compound	symmetry	case	theory	remark	result
LiNbO3-type lithium metatantalate	-	interstitial P atom	HSE06	a lower state may be missing; an unsure finite-size correction; the host's gap is unsure; this method missed its lab check	transition level above valence band (+5/+3) 3.58 eV; transition level below conduction band (+5/+3) 1.91 eV
ferroelectric orthorhombic zirconium(IV) oxide	-	Sb dopant on a Zr site	HSE06	the host's gap may be too narrow; this method missed its lab check	transition level above valence band (+1/-1) 3.23 eV; transition level below conduction band (+1/-1) 2.30 eV
gallium monophosphide (GaP)	-	interstitial Ti atom	DD-RSH-CAM	a lower state may be missing; less sure for a partly filled d or f shell; a charge may not be stable; this method missed its lab check	transition level above valence band (+3/+2) 0.06 eV; transition level below conduction band (+3/+2) 2.25 eV
HfO2	Pca21	vacancy of O, on the O site with 4 Hf neighbours at a mean 2.18 Å, net spin 0 μB at charge 0 and 1 μB at charge -1	DD-r2SCAN	-	transition level above valence band (0/-1) 5.76 eV; transition level below conduction band (0/-1) 1.11 eV